Simulation summary

Compound; System; Theory; Remark; Bader charge on Ta in the ground state [e]; Final-state partial charge on Ta from Bader analysis, including the charge of the core hole [e]; Range of initial-state Ta 4f7/2 core-level shifts among like atoms (max − min) [eV]
distorted form of the adsorbate-free c-TaN(100) surface; "surface Ta atom (bonded to 5 N, and to Cl of the adsorbate; 0.6 Å below the adsorbate-free surface's top heavy atom; one of 2 alike) beside intact adsorbed SiH2Cl2, adsorbate coverage of 0.65 per nm²"; r²SCAN on r²SCAN+rVV10 geometries; "the thin slab distorts; the surface is metastable, as it has a lower form; at best metastable, as a reacted form is lower"; 1.78; 1.26; 0.08